Simulation summary

Task: estimate the DFT (r2SCAN) result for PtAu3 in C2/m.
Answer: nearest neighbours (Pt–Au) 2.84 Å and nearest neighbours (Au–Au) 2.85 Å

Q: What does r2SCAN+rVV10 give for Tc(SO4)2 in C2/c?
A: The nearest neighbours (S–O) is 1.41 Å and the nearest neighbours (Tc–O) is 2.02 Å.

Task: estimate the DFT (r2SCAN) result for Pd6Sn2S in P-62m.
Answer: nearest neighbours (Pd–S) 2.52 Å and nearest neighbours (Pd–Sn) 2.67 Å

Task: estimate the r2SCAN+rVV10 result for CdPuCl6 in C2/m.
Answer: nearest neighbours (Pu–Cl) 2.58 Å and nearest neighbours (Cd–Cl) 2.61 Å

Q: What does DFT (r2SCAN) give for Ti3CrRh2 in P4/mmm?
A: The nearest neighbours (Ti–Cr) is 2.61 Å and the nearest neighbours (Ti–Rh) is 2.64 Å.

Task: estimate the DFT (r2SCAN) result for NbMn2Co3 in Cmmm.
Answer: nearest neighbours (Nb–Co) 2.51 Å and nearest neighbours (Mn–Co) 2.52 Å

Q: What does DFT (r2SCAN) give for UFeAs in C2/m?
A: The nearest neighbours (U–Fe) is 2.06 Å, the nearest neighbours (Fe–As) is 2.42 Å and the nearest neighbours (U–As) is 2.86 Å.

Q: What does r2SCAN+rVV10 give for C12H11CdCl2N5O3 in P-1?
A: The nearest neighbours (H–Cl) is 2.32 Å.

Task: estimate the DFT (r2SCAN) result for La6In5Sn in Immm.
Answer: nearest neighbours (La–In) 3.38 Å and nearest neighbours (La–Sn) 3.38 Å

Task: estimate the r2SCAN+rVV10 result for La3AlTe6 in Cmc21.
Answer: nearest neighbours (Al–Te) 2.62 Å and nearest neighbours (La–Te) 3.14 Å

Q: What does DFT (r2SCAN) give for Ag6Au in R-3m?
A: The nearest neighbours (Ag–Ag) is 2.82 Å and the nearest neighbours (Ag–Au) is 2.83 Å.

Task: estimate the DFT (r2SCAN) result for ScAu2In2 in Pmmn.
Answer: nearest neighbours (Au–In) 2.82 Å and nearest neighbours (Sc–Au) 2.82 Å

Task: estimate the r2SCAN+rVV10 result for TlZnInI4 in P21/m.
Answer: nearest neighbours (Zn–I) 2.59 Å, nearest neighbours (Tl–I) 3.42 Å and nearest neighbours (In–I) 3.45 Å

Task: estimate the DFT (r2SCAN) result for Mg4Pd5Bi4 in R3m.
Answer: nearest neighbours (Mg–Pd) 2.71 Å and nearest neighbours (Pd–Bi) 2.77 Å

Q: What does DFT (r2SCAN) give for Mg5RhAu6 in Immm?
A: The nearest neighbours (Mg–Au) is 2.73 Å and the nearest neighbours (Rh–Au) is 2.84 Å.

Task: estimate the DFT (r2SCAN) result for GdYB8 in Cmmm.
Answer: nearest neighbours (B–B) 1.64 Å, nearest neighbours (Y–B) 2.73 Å and nearest neighbours (Gd–B) 2.74 Å

Task: estimate the r2SCAN+rVV10 result for C7H9N in P43.
Answer: nearest neighbours (H–N) 1.02 Å, nearest neighbours (C–H) 1.08 Å and nearest neighbours (C–C) 1.39 Å

Task: estimate the DFT (r2SCAN) result for V5Mn in C2/m.
Answer: nearest neighbours (V–Mn) 2.47 Å and nearest neighbours (V–V) 2.51 Å

Q: What does DFT (r2SCAN) give for Ag2TiGeO5 in Cmc21?
A: The nearest neighbours (Ti–O) is 1.75 Å, the nearest neighbours (Ge–O) is 1.76 Å and the nearest neighbours (Ag–O) is 2.24 Å.

Task: estimate the DFT (r2SCAN) result for La2YIr in Pnma.
Answer: nearest neighbours (Y–Ir) 2.82 Å and nearest neighbours (La–Ir) 2.94 Å

Task: estimate the DFT (r2SCAN) result for BaHg2O2Cl2 in P4/mbm.
Answer: nearest neighbours (Hg–O) 2.06 Å, nearest neighbours (Ba–O) 2.77 Å, nearest neighbours (Hg–Cl) 3.07 Å and nearest neighbours (Ba–Cl) 3.16 Å

Q: What does DFT (r2SCAN) give for La3Co2Ge4 in C2/m?
A: The nearest neighbours (Co–Ge) is 2.37 Å, the nearest neighbours (La–Co) is 3.13 Å and the nearest neighbours (La–Ge) is 3.13 Å.

Q: What does DFT (r2SCAN) give for ScTa2(P2O7)3 in P21/c?
A: The nearest neighbours (P–O) is 1.49 Å, the nearest neighbours (Ta–O) is 1.96 Å and the nearest neighbours (Sc–O) is 2.07 Å.

Q: What does r2SCAN+rVV10 give for KTl2BiBr6 in R3?
A: The nearest neighbours (Bi–Br) is 2.86 Å, the nearest neighbours (K–Br) is 3.14 Å and the nearest neighbours (Tl–Br) is 3.29 Å.

Q: What does DFT (r2SCAN) give for CaAl2Se2S2 in Cccm?
A: The nearest neighbours (Al–S) is 2.25 Å, the nearest neighbours (Al–Se) is 2.40 Å and the nearest neighbours (Ca–S) is 3.11 Å.

Q: What does DFT (r2SCAN) give for Zr2BiP in P63/mmc?
A: The nearest neighbours (Zr–P) is 2.61 Å and the nearest neighbours (Zr–Bi) is 3.03 Å.

Q: What does DFT (r2SCAN) give for Y5TiP6 in C2/m?
A: The nearest neighbours (Ti–P) is 2.64 Å and the nearest neighbours (Y–P) is 2.78 Å.

Task: estimate the DFT (r2SCAN) result for Ag14SnGe in Amm2.
Answer: nearest neighbours (Ag–Ag) 2.88 Å, nearest neighbours (Ag–Ge) 2.89 Å and nearest neighbours (Ag–Sn) 2.92 Å

Q: What does r2SCAN+rVV10 give for Cs2KBi2Cl9 in P321?
A: The nearest neighbours (Bi–Cl) is 2.58 Å, the nearest neighbours (K–Cl) is 3.17 Å and the nearest neighbours (Cs–Cl) is 3.59 Å.

Task: estimate the DFT (r2SCAN) result for Mo3Mn8Ir in P3m1.
Answer: nearest neighbours (Mn–Mn) 2.32 Å, nearest neighbours (Mo–Mo) 2.75 Å, nearest neighbours (Mo–Mn) 2.78 Å and nearest neighbours (Mn–Ir) 2.80 Å

Q: What does r2SCAN+U give for Y3Fe2Al3O12 in Ia-3d?
A: The nearest neighbours (Al–O) is 1.77 Å, the nearest neighbours (Fe–O) is 2.03 Å and the nearest neighbours (Y–O) is 2.33 Å.

Task: estimate the DFT (r2SCAN) result for Ca6Mg3Ag in P21/m.
Answer: nearest neighbours (Ca–Ag) 3.07 Å, nearest neighbours (Mg–Mg) 3.20 Å and nearest neighbours (Ca–Mg) 3.30 Å